First-principles data

| formula | space group | case | functional | drift mobility at 300 K [cm²/(V s)] | weighted mobility at 300 K [cm²/(V s)] | diffusion coefficient at 300 K [cm²/s] | momentum relaxation time at 300 K [fs] | acoustic branches share of resistance to nearest 5 percent | conductivity mass at 300 K [m_e] |
|---|---|---|---|---|---|---|---|---|---|
| β-Ge3N4 | P63/m | electrons | PBEsol on HSE06 bands | 470 | 66 | 12 | 73 | 5 | 0.28 |